DFT results

Calculations on the (100) facet of ReMoSi2 (space group P21, no. 4) with r2SCAN yield a γ_surf of 2.4 J/m².

With Boltzmann equation in the hybrid HSE06, we obtain for niningerite (magnesium sulphide) (temperature: 300) an orientation-averaged phonon thermal conductivity at 300 K calculated with the HSE06 hybrid functional of 15.7 W m⁻¹ K⁻¹, a phonon thermal conductivity κph in the direction where it is lowest, from the Boltzmann equation with HSE06 at 300 K of 15.73 W m⁻¹ K⁻¹, a ratio of maximum to minimum directional lattice thermal conductivity at 300 K from the Boltzmann transport equation with HSE06 of 1.00, an average phonon broadening relative to mode frequency at 300 K from the BTE with the HSE06 hybrid functional of 1.48 % and a coherence fraction κC/κL at 300 K (HSE06, BTE) of 1.33 %.

Calculations on Ba4Bi2O (space group I4mm) with r2SCAN+rVV10 yield a mass per unit volume of 6.29 g/cm3, a formation energy with respect to competing phases of -60 meV per atom and a cohesive energy (E_coh) of 4.14 eV atom⁻¹.

With r2SCAN, we obtain for MoIn6O12 (space group R-3, no. 148) a mean atomic volume of 12 Å^3/atom.

Calculations on AlCu3Li2 (space group P63/mmc, no. 194) with r2SCAN yield an E_f of -0.1 eV atom⁻¹.

With r2SCAN, we obtain for TaIrAl (space group Cmcm) a magnetic moment of 0.0 μ_B/atom.

Calculations on cubic perovskite BZO with HSE06 yield a theoretical minimum direct energy gap of 4.97 eV and a theoretical SOC-corrected band gap of 4.66 eV. As measured, BaZrO3 (Pm-3m) has a smallest direct gap of 5.3 eV (cubic perovskite, Gamma-Gamma) and a band gap of 5.3 eV (cubic perovskite).

Calculations on BaLa2Hf(BO3)4 (space group P-1) with r2SCAN yield an E_f of -3.2 eV atom⁻¹.

With r2SCAN, we obtain for Ru5FeB12 (space group Pmm2, no. 25) a magnetic moment of 0.0 μ_B/atom.

With r2SCAN, we obtain for PdP (space group P63/mmc, no. 194) a magnetic moment of 0.0 μ_B/atom.

Calculations on CaAs2O6 (space group P-31m, no. 162) with r2SCAN+rVV10 yield a mean atomic volume of 11 Å^3/atom.

Calculations on Cs2SnO3 (space group C2/m) with DD-RSH-CAM with spin-orbit coupling yield a theoretical Eg^dir − Eg (DD-RSH-CAM) of 0.00 eV.